Relaxed structures from a DFT study of Al(CH3)2Cl adsorbed on Al-terminated RuAl(100) precovered with 2.5 acac per nm²

They can include metastable forms and reference structures, such as a clean host or a free molecule. Learned potentials proposed many of the starting structures, and made any amorphous part.

A slab (Al73C22ClH34O8Ru54), relaxed in rev-vdW-DF2 with the first 72 atoms held:
192
Lattice="12.6974 0 0 0 12.6974 0 0 0 30" pbc="T T F"
Al 0 0 6
Al 4.233 0 6
Al 8.465 0 6
Al 2.116 2.116 6
Al 6.349 2.116 6
Al 10.581 2.116 6
Al 0 4.233 6
Al 4.233 4.233 6
Al 8.465 4.233 6
Al 2.116 6.349 6
Al 6.349 6.349 6
Al 10.581 6.349 6
Al 0 8.465 6
Al 4.233 8.465 6
Al 8.465 8.465 6
Al 2.116 10.581 6
Al 6.349 10.581 6
Al 10.581 10.581 6
Ru 2.116 0 7.496
Ru 6.349 0 7.496
Ru 10.581 0 7.496
Ru 0 2.116 7.496
Ru 4.233 2.116 7.496
Ru 8.465 2.116 7.496
Ru 2.116 4.233 7.496
Ru 6.349 4.233 7.496
Ru 10.581 4.233 7.496
Ru 0 6.349 7.496
Ru 4.233 6.349 7.496
Ru 8.465 6.349 7.496
Ru 2.116 8.465 7.496
Ru 6.349 8.465 7.496
Ru 10.581 8.465 7.496
Ru 0 10.581 7.496
Ru 4.233 10.581 7.496
Ru 8.465 10.581 7.496
Al 0 0 8.993
Al 4.233 0 8.993
Al 8.465 0 8.993
Al 2.116 2.116 8.993
Al 6.349 2.116 8.993
Al 10.581 2.116 8.993
Al 0 4.233 8.993
Al 4.233 4.233 8.993
Al 8.465 4.233 8.993
Al 2.116 6.349 8.993
Al 6.349 6.349 8.993
Al 10.581 6.349 8.993
Al 0 8.465 8.993
Al 4.233 8.465 8.993
Al 8.465 8.465 8.993
Al 2.116 10.581 8.993
Al 6.349 10.581 8.993
Al 10.581 10.581 8.993
Ru 2.116 0 10.489
Ru 6.349 0 10.489
Ru 10.581 0 10.489
Ru 0 2.116 10.489
Ru 4.233 2.116 10.489
Ru 8.465 2.116 10.489
Ru 2.116 4.233 10.489
Ru 6.349 4.233 10.489
Ru 10.581 4.233 10.489
Ru 0 6.349 10.489
Ru 4.233 6.349 10.489
Ru 8.465 6.349 10.489
Ru 2.116 8.465 10.489
Ru 6.349 8.465 10.489
Ru 10.581 8.465 10.489
Ru 0 10.581 10.489
Ru 4.233 10.581 10.489
Ru 8.465 10.581 10.489
Al 2.114 10.585 11.945
Al 4.254 0.005 11.976
Al 8.444 0.008 12
Al 12.687 0.013 11.953
Al 2.118 2.118 11.963
Al 6.35 2.093 12.008
Al 10.58 2.122 11.995
Al 4.229 4.23 11.954
Al 8.479 4.231 11.97
Al 12.69 4.23 11.971
Al 2.112 6.347 11.955
Al 6.357 6.348 11.954
Al 10.572 6.331 11.972
Al 0.011 8.459 11.953
Al 4.241 8.464 11.956
Al 8.45 8.467 11.963
Al 6.358 10.598 11.977
Al 10.578 10.586 11.955
Ru 10.561 8.454 13.45
Ru 2.055 0.029 13.498
Ru 0.015 2.119 13.532
Ru 4.213 2.12 13.537
Ru 8.476 2.106 13.549
Ru 2.094 4.209 13.495
Ru 10.615 4.25 13.55
Ru 6.346 4.27 13.502
Ru 12.673 6.336 13.532
Ru 4.26 6.376 13.51
Ru 8.454 6.387 13.534
Ru 6.355 8.411 13.524
Ru 2.145 8.469 13.508
Ru 4.233 10.557 13.485
Ru 8.496 10.571 13.499
Ru 12.68 10.6 13.488
Ru 10.615 12.68 13.518
Ru 6.357 0.018 13.881
Al 4.199 4.264 14.73
Al 8.494 4.254 14.729
Al 2.127 6.335 14.71
Al 12.689 8.476 14.713
Al 6.374 10.46 14.741
Al 2.098 10.594 14.727
Al 4.08 12.66 14.735
Al 12.668 0.012 14.936
Al 10.611 2.119 14.9
Al 6.346 2.282 14.887
Al 0.008 4.228 14.929
Al 10.553 6.404 14.922
Al 4.252 8.468 14.917
Al 10.605 10.51 14.886
Al 8.624 12.663 14.882
Al 2.096 2.131 14.964
Al 6.353 6.341 14.972
Al 8.472 8.492 14.962
Al 6.304 0.213 16.468
O 10.807 1.982 16.69
O 0.21 4.191 16.747
O 4.345 8.473 16.729
O 10.61 10.176 16.733
O 0.024 12.516 16.741
O 2.202 1.995 16.823
O 6.332 6.218 16.823
O 10.392 6.668 16.778
H 6.55 3.162 16.933
C 8.809 8.537 17.035
C 6.109 2.181 17.185
Cl 8.452 12.586 17.288
H 5.049 2.365 17.414
H 0.818 6.725 17.41
C 9.555 7.328 17.506
C 9.747 9.615 17.501
H 7.888 8.613 17.645
H 4.176 11.749 17.563
C 0.944 4.621 17.719
H 5.624 10.753 17.697
C 5.261 11.795 17.755
C 11.029 1.987 17.945
C 4.121 8.051 17.922
C 2.341 2.545 17.975
C 5.844 6.189 18.013
C 12.547 12.682 17.998
H 6.632 1.908 18.12
H 2.145 8.845 18.078
H 10.591 4.039 18.234
C 0.643 5.999 18.229
C 1.931 3.847 18.331
H 12.271 6.085 18.469
C 4.814 6.997 18.528
H 3.573 0.892 18.613
C 11.816 1.023 18.597
H 7.383 4.787 18.562
H 0.13 10.655 18.572
H 1.603 11.635 18.634
H 9.259 2.939 18.651
C 10.351 3.08 18.72
C 3.066 8.802 18.684
H 3.4 9.843 18.828
H 5.42 12.146 18.79
C 6.42 5.148 18.943
C 9.428 6.865 18.928
C 9.789 10.027 18.943
C 0.524 11.645 18.856
C 2.981 1.703 19.049
H 5.735 4.285 18.995
H 9.445 5.768 18.974
H 10.095 11.079 19.021
H 1.259 6.273 19.095
H 2.338 4.236 19.266
H 8.514 7.248 19.4
H 8.813 9.884 19.43
H 10.286 7.219 19.533
H 10.53 9.425 19.507
H 4.538 6.786 19.563
H 11.845 1.073 19.686
H 2.189 1.257 19.674
H 3.613 2.312 19.712
H 2.845 8.356 19.662
H 10.648 3.107 19.777
H 0.37 11.807 19.93
H 6.545 5.536 19.963

A slab (Al73C22ClH34O8Ru54), relaxed in rev-vdW-DF2 with the first 72 atoms held:
192
Lattice="12.6974 0 0 0 12.6974 0 0 0 30" pbc="T T F"
Al 0 0 6
Al 4.233 0 6
Al 8.465 0 6
Al 2.116 2.116 6
Al 6.349 2.116 6
Al 10.581 2.116 6
Al 0 4.233 6
Al 4.233 4.233 6
Al 8.465 4.233 6
Al 2.116 6.349 6
Al 6.349 6.349 6
Al 10.581 6.349 6
Al 0 8.465 6
Al 4.233 8.465 6
Al 8.465 8.465 6
Al 2.116 10.581 6
Al 6.349 10.581 6
Al 10.581 10.581 6
Ru 2.116 0 7.496
Ru 6.349 0 7.496
Ru 10.581 0 7.496
Ru 0 2.116 7.496
Ru 4.233 2.116 7.496
Ru 8.465 2.116 7.496
Ru 2.116 4.233 7.496
Ru 6.349 4.233 7.496
Ru 10.581 4.233 7.496
Ru 0 6.349 7.496
Ru 4.233 6.349 7.496
Ru 8.465 6.349 7.496
Ru 2.116 8.465 7.496
Ru 6.349 8.465 7.496
Ru 10.581 8.465 7.496
Ru 0 10.581 7.496
Ru 4.233 10.581 7.496
Ru 8.465 10.581 7.496
Al 0 0 8.993
Al 4.233 0 8.993
Al 8.465 0 8.993
Al 2.116 2.116 8.993
Al 6.349 2.116 8.993
Al 10.581 2.116 8.993
Al 0 4.233 8.993
Al 4.233 4.233 8.993
Al 8.465 4.233 8.993
Al 2.116 6.349 8.993
Al 6.349 6.349 8.993
Al 10.581 6.349 8.993
Al 0 8.465 8.993
Al 4.233 8.465 8.993
Al 8.465 8.465 8.993
Al 2.116 10.581 8.993
Al 6.349 10.581 8.993
Al 10.581 10.581 8.993
Ru 2.116 0 10.489
Ru 6.349 0 10.489
Ru 10.581 0 10.489
Ru 0 2.116 10.489
Ru 4.233 2.116 10.489
Ru 8.465 2.116 10.489
Ru 2.116 4.233 10.489
Ru 6.349 4.233 10.489
Ru 10.581 4.233 10.489
Ru 0 6.349 10.489
Ru 4.233 6.349 10.489
Ru 8.465 6.349 10.489
Ru 2.116 8.465 10.489
Ru 6.349 8.465 10.489
Ru 10.581 8.465 10.489
Ru 0 10.581 10.489
Ru 4.233 10.581 10.489
Ru 8.465 10.581 10.489
Al 0.005 8.425 11.944
Al 4.234 8.462 11.941
Al 8.472 8.464 11.949
Al 2.14 10.6 11.942
Al 10.558 10.579 11.943
Al 0.004 0.035 11.957
Al 4.254 0.009 11.981
Al 8.429 0.011 11.993
Al 2.115 2.128 11.98
Al 6.341 2.098 12.011
Al 10.592 2.137 11.976
Al 4.22 4.226 11.985
Al 8.462 4.219 11.983
Al 12.693 4.216 11.998
Al 2.114 6.328 11.965
Al 6.356 6.333 11.958
Al 10.581 6.348 11.97
Al 6.354 10.61 11.982
Ru 0.001 10.556 13.38
Ru 10.609 12.681 13.449
Ru 2.059 0.017 13.502
Ru 4.216 2.142 13.533
Ru 8.448 2.125 13.535
Ru 6.343 4.257 13.548
Ru 10.579 4.263 13.538
Ru 4.254 6.34 13.501
Ru 8.476 6.332 13.506
Ru 12.678 6.339 13.52
Ru 6.352 8.425 13.483
Ru 2.103 8.492 13.466
Ru 10.621 8.487 13.484
Ru 4.216 10.57 13.506
Ru 8.501 10.593 13.517
Ru 0.049 2.116 13.606
Ru 2.08 4.2 13.573
Ru 6.368 0.007 13.877
Al 10.591 2.111 14.73
Al 2.108 6.365 14.717
Al 4.209 8.445 14.736
Al 8.505 8.461 14.711
Al 4.092 12.694 14.733
Al 6.361 10.45 14.753
Al 2.05 10.606 14.833
Al 8.647 -0.001 14.884
Al 6.323 2.26 14.929
Al 8.477 4.248 14.936
Al 4.193 4.266 14.91
Al 6.383 6.344 14.919
Al 10.576 6.399 14.906
Al 0.015 8.462 14.893
Al 10.65 10.573 14.912
Al 12.663 12.622 14.93
Al 2.158 2.099 15.036
Al 12.646 4.263 15.008
Al 6.353 0.165 16.472
O 11.188 10.786 16.593
O 4.02 4.487 16.707
O 6.549 6.349 16.729
O 10.58 6.694 16.691
O 0.375 8.588 16.664
O 8.503 4.17 16.77
O 12.422 4.29 16.843
C 12.313 11.646 16.776
O 2.402 1.882 16.884
H 6.261 3.181 16.928
C 0.856 10.915 17.143
C 6.146 2.113 17.183
C 1.137 9.557 17.173
H 2.95 8.394 17.258
Cl 8.495 12.494 17.267
H 11.083 0.581 17.497
H 4.216 11.686 17.479
H 5.143 2.036 17.626
H 1.607 11.535 17.64
H 5.664 10.713 17.732
C 5.287 11.752 17.734
C 11.968 0.011 17.819
C 7.133 6.619 17.844
H 7.342 8.737 17.803
H 0.102 0.72 17.932
C 11.086 6.875 17.858
C 2.337 9.037 17.921
H 10.906 9.008 17.895
H 6.893 1.955 17.978
C 3.759 4.438 17.959
C 8.516 4.523 18.001
C 2.751 2.11 18.104
C 12.286 4.655 18.068
H 3.99 6.555 18.14
H 2.969 9.833 18.335
H 9.961 2.997 18.438
C 6.843 7.972 18.429
H 5.765 8.188 18.385
C 7.971 5.719 18.511
C 11.844 5.905 18.528
C 3.267 3.309 18.62
C 10.703 8.144 18.554
H 2.853 0.04 18.659
H 1.982 8.389 18.741
H 12.359 2.632 18.755
C 4.088 5.661 18.769
H 9.619 8.136 18.754
H 5.378 12.135 18.766
H 11.732 12.255 18.804
C 9.162 3.551 18.95
C 2.541 0.994 19.097
C 12.648 3.63 19.108
H 5.137 5.605 19.108
H 1.042 3.626 19.244
H 8.411 2.81 19.274
H 1.477 0.9 19.361
H 8.247 5.973 19.535
H 7.205 8.08 19.459
H 11.239 8.273 19.503
H 11.998 6.088 19.593
H 3.324 3.355 19.71
H 3.445 5.749 19.655
H 9.554 4.048 19.846
H 3.113 1.164 20.018
H 12.173 3.837 20.075

A slab (Al73C22ClH34O8Ru54), relaxed in rev-vdW-DF2 with the first 72 atoms held:
192
Lattice="12.6974 0 0 0 12.6974 0 0 0 30" pbc="T T F"
Al 0 0 6
Al 4.233 0 6
Al 8.465 0 6
Al 2.116 2.116 6
Al 6.349 2.116 6
Al 10.581 2.116 6
Al 0 4.233 6
Al 4.233 4.233 6
Al 8.465 4.233 6
Al 2.116 6.349 6
Al 6.349 6.349 6
Al 10.581 6.349 6
Al 0 8.465 6
Al 4.233 8.465 6
Al 8.465 8.465 6
Al 2.116 10.581 6
Al 6.349 10.581 6
Al 10.581 10.581 6
Ru 2.116 0 7.496
Ru 6.349 0 7.496
Ru 10.581 0 7.496
Ru 0 2.116 7.496
Ru 4.233 2.116 7.496
Ru 8.465 2.116 7.496
Ru 2.116 4.233 7.496
Ru 6.349 4.233 7.496
Ru 10.581 4.233 7.496
Ru 0 6.349 7.496
Ru 4.233 6.349 7.496
Ru 8.465 6.349 7.496
Ru 2.116 8.465 7.496
Ru 6.349 8.465 7.496
Ru 10.581 8.465 7.496
Ru 0 10.581 7.496
Ru 4.233 10.581 7.496
Ru 8.465 10.581 7.496
Al 0 0 8.993
Al 4.233 0 8.993
Al 8.465 0 8.993
Al 2.116 2.116 8.993
Al 6.349 2.116 8.993
Al 10.581 2.116 8.993
Al 0 4.233 8.993
Al 4.233 4.233 8.993
Al 8.465 4.233 8.993
Al 2.116 6.349 8.993
Al 6.349 6.349 8.993
Al 10.581 6.349 8.993
Al 0 8.465 8.993
Al 4.233 8.465 8.993
Al 8.465 8.465 8.993
Al 2.116 10.581 8.993
Al 6.349 10.581 8.993
Al 10.581 10.581 8.993
Ru 2.116 0 10.489
Ru 6.349 0 10.489
Ru 10.581 0 10.489
Ru 0 2.116 10.489
Ru 4.233 2.116 10.489
Ru 8.465 2.116 10.489
Ru 2.116 4.233 10.489
Ru 6.349 4.233 10.489
Ru 10.581 4.233 10.489
Ru 0 6.349 10.489
Ru 4.233 6.349 10.489
Ru 8.465 6.349 10.489
Ru 2.116 8.465 10.489
Ru 6.349 8.465 10.489
Ru 10.581 8.465 10.489
Ru 0 10.581 10.489
Ru 4.233 10.581 10.489
Ru 8.465 10.581 10.489
Al 6.332 6.345 11.947
Al 10.597 6.349 11.947
Al 4.226 8.464 11.948
Al 4.245 0.009 11.97
Al 8.438 0.007 12.012
Al 2.117 2.125 11.977
Al 6.353 2.091 12.006
Al 10.58 2.115 11.959
Al 0.002 4.223 11.979
Al 4.227 4.231 11.956
Al 8.466 4.213 11.963
Al 2.117 6.35 11.977
Al 0.001 8.461 11.977
Al 8.473 8.48 11.958
Al 2.109 10.587 11.969
Al 6.357 10.607 11.976
Al 10.583 10.577 11.954
Al 0.003 12.694 11.96
Ru 8.442 6.352 13.445
Ru 2.053 0.018 13.533
Ru 0.034 2.097 13.548
Ru 4.22 2.122 13.504
Ru 2.091 4.237 13.536
Ru 10.579 4.229 13.49
Ru 6.372 4.268 13.507
Ru 0.033 6.341 13.524
Ru 4.23 6.359 13.494
Ru 6.372 8.422 13.495
Ru 2.097 8.472 13.528
Ru 10.582 8.46 13.505
Ru 0.026 10.571 13.53
Ru 4.216 10.583 13.468
Ru 8.467 10.561 13.537
Ru 10.62 12.692 13.484
Ru 8.452 2.139 13.571
Ru 6.369 0.018 13.903
Al 10.599 2.12 14.733
Al 4.221 4.254 14.718
Al 10.58 6.341 14.7
Al 4.232 8.471 14.732
Al 10.605 10.564 14.737
Al 4.094 12.69 14.733
Al 6.324 10.454 14.759
Al 6.317 2.29 14.906
Al 12.675 4.229 14.906
Al 8.492 4.313 14.898
Al 6.334 6.339 14.939
Al 2.13 6.368 14.937
Al 8.489 8.399 14.899
Al 12.687 8.444 14.926
Al 2.116 10.583 14.92
Al 8.646 12.686 14.881
Al 2.119 2.15 14.986
Al 12.682 12.665 14.974
Al 6.364 0.223 16.476
O 0.038 4.118 16.708
O 0.052 8.325 16.741
O 2.217 10.644 16.733
O 2.267 2.162 16.832
O 8.422 4.65 16.75
O 2.276 6.424 16.764
O 8.328 8.146 16.751
O 12.613 12.552 16.801
H 6.325 3.226 16.945
C 6.666 6.361 17.014
C 6.045 2.184 17.182
Cl 8.55 12.658 17.289
H 4.972 2.201 17.425
C 7.375 7.602 17.436
C 7.58 5.271 17.502
H 5.733 6.297 17.605
H 4.29 11.813 17.609
H 5.697 10.76 17.724
C 5.375 11.814 17.788
H 10.369 3.632 17.917
C 12.501 3.631 17.874
C 12.523 7.781 17.886
H 10.401 8.028 17.94
C 1.864 6.298 17.975
C 1.868 10.509 17.961
C 12.619 12.137 18.017
H 6.623 1.97 18.099
C 1.85 2.157 18.054
H 2.985 8.704 18.18
H 3.1 4.597 18.371
H 11.181 0.948 18.544
C 0.685 2.772 18.541
C 11.206 4.036 18.513
H 11.1 5.132 18.475
C 0.685 6.856 18.498
H 2.99 0.438 18.643
C 11.274 8.234 18.585
C 0.809 11.195 18.569
H 7.325 9.316 18.721
H 11.306 9.329 18.714
C 7.064 8.249 18.751
C 2.73 9.588 18.783
H 5.562 12.161 18.82
C 2.791 5.526 18.874
H 10.681 11.986 18.91
C 11.539 12.679 18.916
C 2.732 1.431 19.034
C 7.619 4.929 18.963
H 3.706 6.125 19.038
H 6.002 8.123 19.016
H 3.675 10.102 19.027
H 7.93 3.884 19.099
H 3.677 1.985 19.162
H 6.639 5.091 19.436
H 11.116 3.685 19.55
H 8.35 5.561 19.506
H 0.437 6.575 19.522
H 0.439 2.553 19.581
H 7.654 7.787 19.567
H 11.135 7.754 19.563
H 0.659 10.982 19.628
H 2.242 9.277 19.715
H 2.345 5.291 19.848
H 11.884 0.079 19.955
H 2.257 1.323 20.017

A slab (Al73C22ClH34O8Ru54), relaxed in rev-vdW-DF2 with the first 72 atoms held:
192
Lattice="12.6974 0 0 0 12.6974 0 0 0 30" pbc="T T F"
Al 0 0 6
Al 4.233 0 6
Al 8.465 0 6
Al 2.116 2.116 6
Al 6.349 2.116 6
Al 10.581 2.116 6
Al 0 4.233 6
Al 4.233 4.233 6
Al 8.465 4.233 6
Al 2.116 6.349 6
Al 6.349 6.349 6
Al 10.581 6.349 6
Al 0 8.465 6
Al 4.233 8.465 6
Al 8.465 8.465 6
Al 2.116 10.581 6
Al 6.349 10.581 6
Al 10.581 10.581 6
Ru 2.116 0 7.496
Ru 6.349 0 7.496
Ru 10.581 0 7.496
Ru 0 2.116 7.496
Ru 4.233 2.116 7.496
Ru 8.465 2.116 7.496
Ru 2.116 4.233 7.496
Ru 6.349 4.233 7.496
Ru 10.581 4.233 7.496
Ru 0 6.349 7.496
Ru 4.233 6.349 7.496
Ru 8.465 6.349 7.496
Ru 2.116 8.465 7.496
Ru 6.349 8.465 7.496
Ru 10.581 8.465 7.496
Ru 0 10.581 7.496
Ru 4.233 10.581 7.496
Ru 8.465 10.581 7.496
Al 0 0 8.993
Al 4.233 0 8.993
Al 8.465 0 8.993
Al 2.116 2.116 8.993
Al 6.349 2.116 8.993
Al 10.581 2.116 8.993
Al 0 4.233 8.993
Al 4.233 4.233 8.993
Al 8.465 4.233 8.993
Al 2.116 6.349 8.993
Al 6.349 6.349 8.993
Al 10.581 6.349 8.993
Al 0 8.465 8.993
Al 4.233 8.465 8.993
Al 8.465 8.465 8.993
Al 2.116 10.581 8.993
Al 6.349 10.581 8.993
Al 10.581 10.581 8.993
Ru 2.116 0 10.489
Ru 6.349 0 10.489
Ru 10.581 0 10.489
Ru 0 2.116 10.489
Ru 4.233 2.116 10.489
Ru 8.465 2.116 10.489
Ru 2.116 4.233 10.489
Ru 6.349 4.233 10.489
Ru 10.581 4.233 10.489
Ru 0 6.349 10.489
Ru 4.233 6.349 10.489
Ru 8.465 6.349 10.489
Ru 2.116 8.465 10.489
Ru 6.349 8.465 10.489
Ru 10.581 8.465 10.489
Ru 0 10.581 10.489
Ru 4.233 10.581 10.489
Ru 8.465 10.581 10.489
Al 0.016 8.468 11.948
Al 8.449 8.464 11.946
Al 8.454 0.008 12.005
Al 12.68 0.006 11.965
Al 2.107 2.111 11.963
Al 6.375 2.096 12.009
Al 10.576 2.112 12.005
Al 4.254 4.238 11.959
Al 8.472 4.221 11.981
Al 12.665 4.221 11.96
Al 6.353 6.336 11.964
Al 10.572 6.325 11.979
Al 2.12 6.38 11.953
Al 4.23 8.457 11.955
Al 2.104 10.585 11.953
Al 6.364 10.603 11.976
Al 10.582 10.603 11.963
Al 4.257 12.693 11.97
Ru 2.109 4.262 13.383
Ru 10.58 8.471 13.434
Ru 2.065 0.036 13.49
Ru 0.007 2.126 13.529
Ru 4.231 2.128 13.47
Ru 6.315 4.263 13.538
Ru 0.009 6.326 13.502
Ru 4.229 6.348 13.523
Ru 8.449 6.353 13.543
Ru 6.316 8.411 13.496
Ru 2.143 8.454 13.503
Ru 4.233 10.563 13.481
Ru 8.508 10.585 13.519
Ru 12.664 10.601 13.528
Ru 8.49 2.096 13.559
Ru 10.619 4.233 13.577
Ru 10.618 12.678 13.576
Ru 6.36 0.011 13.871
Al 8.471 4.23 14.74
Al 0.019 8.455 14.705
Al 8.444 8.471 14.727
Al 6.364 10.454 14.74
Al 2.103 10.584 14.718
Al 4.082 12.695 14.728
Al 0.007 0.031 14.938
Al 2.127 2.202 14.933
Al 6.342 2.27 14.907
Al 0.082 4.221 14.904
Al 4.148 4.242 14.893
Al 2.131 6.339 14.901
Al 10.607 6.388 14.87
Al 4.223 8.454 14.91
Al 8.612 12.674 14.911
Al 10.629 2.116 14.972
Al 6.3 6.336 14.985
Al 10.603 10.491 14.987
Al 6.27 0.204 16.471
O 3.627 4.003 16.58
O 10.688 7.096 16.573
O 0.139 0.017 16.739
O 1.899 6.286 16.709
O 4.27 8.559 16.717
O 10.694 2.162 16.816
C 2.464 3.177 16.766
O 6.158 6.26 16.837
O 10.672 10.16 16.843
C 6.328 2.206 17.136
H 5.544 2.978 17.057
C 1.242 4.003 17.131
H 7.32 2.671 17.232
C 1.181 5.38 17.338
Cl 8.382 12.502 17.314
H 8.417 5.738 17.351
H 4.036 11.875 17.488
C 9.893 7.23 17.585
H 3.574 1.544 17.687
H 0.521 3.44 17.738
H 5.422 10.812 17.732
C 5.112 11.872 17.729
C 2.766 2.246 17.942
C 3.941 8.089 17.868
H 1.961 8.839 17.92
C 12.678 0.141 18.002
C 5.57 6.163 17.977
C 10.217 9.733 17.963
H 6.123 1.747 18.123
C 10.839 1.895 18.059
H 9.936 5.159 18.064
C 9.219 5.99 18.069
H 12.538 6.9 18.089
H 1.88 1.666 18.233
C 9.694 8.444 18.239
C 0.286 5.95 18.408
H 9.047 3.006 18.483
H 6.886 4.53 18.512
C 4.555 6.995 18.473
C 11.787 1.024 18.626
C 2.849 8.834 18.576
H 0.551 10.87 18.573
H 1.879 12.039 18.578
H 12.198 5.244 18.71
H 3.16 9.879 18.724
H 3.09 2.837 18.824
H 10.492 11.685 18.845
C 0.817 11.907 18.836
H 5.226 12.264 18.756
C 6.004 5.048 18.896
C 9.912 2.602 19.02
H 5.179 4.321 18.965
H 8.77 6.105 19.064
C 10.264 10.662 19.15
H 9.157 8.373 19.187
H 0.914 6.151 19.295
H 10.44 3.433 19.519
H 4.182 6.727 19.463
H 2.586 8.387 19.543
H 11.773 0.977 19.716
H 9.304 10.645 19.687
H 9.563 1.917 19.806
H 6.204 5.43 19.909
H 11.036 10.313 19.857
H 0.683 12.057 19.915

A slab (Al73C22ClH34O8Ru54), relaxed in rev-vdW-DF2 with the first 72 atoms held:
192
Lattice="12.6974 0 0 0 12.6974 0 0 0 30" pbc="T T F"
Al 0 0 6
Al 4.233 0 6
Al 8.465 0 6
Al 2.116 2.116 6
Al 6.349 2.116 6
Al 10.581 2.116 6
Al 0 4.233 6
Al 4.233 4.233 6
Al 8.465 4.233 6
Al 2.116 6.349 6
Al 6.349 6.349 6
Al 10.581 6.349 6
Al 0 8.465 6
Al 4.233 8.465 6
Al 8.465 8.465 6
Al 2.116 10.581 6
Al 6.349 10.581 6
Al 10.581 10.581 6
Ru 2.116 0 7.496
Ru 6.349 0 7.496
Ru 10.581 0 7.496
Ru 0 2.116 7.496
Ru 4.233 2.116 7.496
Ru 8.465 2.116 7.496
Ru 2.116 4.233 7.496
Ru 6.349 4.233 7.496
Ru 10.581 4.233 7.496
Ru 0 6.349 7.496
Ru 4.233 6.349 7.496
Ru 8.465 6.349 7.496
Ru 2.116 8.465 7.496
Ru 6.349 8.465 7.496
Ru 10.581 8.465 7.496
Ru 0 10.581 7.496
Ru 4.233 10.581 7.496
Ru 8.465 10.581 7.496
Al 0 0 8.993
Al 4.233 0 8.993
Al 8.465 0 8.993
Al 2.116 2.116 8.993
Al 6.349 2.116 8.993
Al 10.581 2.116 8.993
Al 0 4.233 8.993
Al 4.233 4.233 8.993
Al 8.465 4.233 8.993
Al 2.116 6.349 8.993
Al 6.349 6.349 8.993
Al 10.581 6.349 8.993
Al 0 8.465 8.993
Al 4.233 8.465 8.993
Al 8.465 8.465 8.993
Al 2.116 10.581 8.993
Al 6.349 10.581 8.993
Al 10.581 10.581 8.993
Ru 2.116 0 10.489
Ru 6.349 0 10.489
Ru 10.581 0 10.489
Ru 0 2.116 10.489
Ru 4.233 2.116 10.489
Ru 8.465 2.116 10.489
Ru 2.116 4.233 10.489
Ru 6.349 4.233 10.489
Ru 10.581 4.233 10.489
Ru 0 6.349 10.489
Ru 4.233 6.349 10.489
Ru 8.465 6.349 10.489
Ru 2.116 8.465 10.489
Ru 6.349 8.465 10.489
Ru 10.581 8.465 10.489
Ru 0 10.581 10.489
Ru 4.233 10.581 10.489
Ru 8.465 10.581 10.489
Al -0.001 0.005 11.985
Al 8.469 0.014 11.978
Al 2.111 2.082 11.956
Al 6.361 2.119 11.963
Al 10.584 2.115 11.971
Al 4.258 4.246 11.956
Al 8.467 4.231 11.992
Al 12.669 4.223 11.963
Al 6.347 6.34 11.975
Al 10.567 6.344 11.955
Al 2.131 6.37 11.97
Al 0.011 8.482 11.957
Al 4.225 8.47 11.966
Al 8.456 8.463 11.955
Al 2.109 10.576 11.998
Al 6.34 10.575 11.971
Al 10.588 10.59 11.963
Al 4.233 12.686 11.965
Ru 2.107 4.213 13.405
Ru 0.039 2.132 13.531
Ru 4.219 2.139 13.464
Ru 8.469 2.128 13.543
Ru 10.596 4.241 13.546
Ru 0.021 6.334 13.462
Ru 4.228 6.334 13.52
Ru 8.441 6.332 13.539
Ru 6.343 8.432 13.52
Ru 10.579 8.493 13.478
Ru 8.48 10.603 13.518
Ru 2.096 12.695 13.544
Ru 6.373 12.687 13.54
Ru 10.588 12.676 13.526
Ru 6.349 4.254 13.556
Ru 2.111 8.457 13.551
Ru 4.21 10.579 13.556
Ru 12.683 10.608 13.552
Al 4.225 0.033 14.743
Al 6.327 2.127 14.747
Al 10.612 2.107 14.743
Al 10.603 6.382 14.723
Al 8.472 8.461 14.739
Al 12.686 8.45 14.743
Al 4.176 4.241 14.841
Al 4.224 8.438 14.771
Al 6.36 10.549 14.779
Al 8.495 0.019 14.928
Al 12.691 0.027 14.946
Al 2.138 2.129 14.922
Al 0.05 4.251 14.949
Al 2.108 6.28 14.936
Al 10.57 10.581 14.938
Al 8.479 4.234 14.955
Al 6.326 6.327 14.969
Al 2.072 10.588 14.964
O 0.543 4.551 16.641
O 2.456 2.331 16.69
O 8.559 0.012 16.753
O 12.684 0.119 16.778
O 8.431 4.433 16.778
C 1.69 5.388 16.826
O 6.116 6.304 16.807
O 10.407 10.537 16.759
O 1.936 10.648 16.791
H 7.863 9.71 17.087
C 3.246 3.31 17.159
C 2.93 4.66 17.179
H 6.623 10.994 17.224
H 5.003 2.049 17.255
H 10.94 5.135 17.424
H 0.517 7.084 17.514
H 3.704 5.293 17.627
C 8.806 5.23 17.73
C 7.071 10.119 17.736
C 0.604 0.43 17.863
C 4.479 2.804 17.872
C 1.355 6.457 17.869
H 6.299 9.349 17.865
H 4.304 10.551 17.934
C 2.299 11.256 17.873
C 8.979 0.156 17.951
H 9.076 2.267 18.037
H 0.232 2.523 17.959
C 6.627 6.466 17.975
C 10.509 10.815 17.999
H 5.183 3.609 18.13
H 2.213 7.121 18.065
C 10.204 5.062 18.247
C 7.951 6.15 18.341
H 12.479 10.101 18.3
C 1.695 12.406 18.388
C 8.627 1.446 18.624
C 0.072 1.627 18.591
H 7.538 1.612 18.582
H 4.943 7.668 18.57
C 3.438 10.617 18.613
C 9.734 11.846 18.639
H 11.684 1.511 18.736
H 10.339 4.048 18.659
H 11.207 8.939 18.732
H 4.171 2.287 18.798
H 1.041 5.992 18.823
C 11.492 10.003 18.783
H 3.164 9.583 18.879
H 10.454 5.798 19.021
C 5.698 7.011 19.025
H 2.108 0.089 19.322
H 8.306 6.604 19.267
Al 7.873 10.741 19.432
H 5.161 6.168 19.495
H 3.727 11.162 19.52
H 0.56 1.784 19.561
H 10.094 12.131 19.633
H 8.966 1.501 19.666
H 6.245 7.54 19.817
H 11.554 10.299 19.836
H 6.306 0.047 19.991
Cl 8.736 9.124 20.611
C 6.883 12.006 20.569
H 6.163 11.43 21.175
H 7.519 12.557 21.279
